Simulation summary

RhCo (space group P-6m2), (0001)-plane biaxial strain: +2%
functional: PBE
net magnetization: 1.20 Bohr magnetons per atom

In2AlPAs2 (space group I-4m2), on the lattice of In2GaPAs2
functional: PET-OMat-S+D3(BJ) (machine-learned potential)
bulk modulus B_0: 61 GPa

NaLiMo2O4 (space group C2/m), (100)-plane biaxial strain: +1.6%
functional: PBEsol
volume per atom: 10.0 Å³ per atom

Bi2TeSe (space group P3m1), (0001)-plane biaxial strain: -1%
functional: PET-OMat-S+D3(BJ) (machine-learned potential)
strain-induced change in total energy: 0.985 meV per atom
average in-plane stress (tensile positive): -0.486 GPa